Calculated properties

When a pair of substitutional Al and Si atoms on the Cu sublattice of cubic Cu [Fm-3m, No. 225] (108-atom host supercell) is calculated with r2SCAN (remark: this method missed its lab check on indium's pairs in Cu and Ag; may not be converged with the k-mesh), the Eb of the most stable configuration found (Eb > 0 for attraction) is -0.002 eV.